Within r2SCAN shifted to the HSE06 gap, Sr6PN2F3 [C2/m] is found to have a RI at 589 nm (along c) of 2.34, an index of refraction for b-polarized light (589 nm) of 2.41 and an index of refraction for 589 nm light polarized perpendicular to the bc-plane of 2.45. Within r2SCAN+rVV10 shifted to the HSE06 gap, MgCdZn2Se4 [I-42m] is found to have a n_⊥c (λ = 589 nm) of 2.54 and a RI at 589 nm (along c) of 2.53.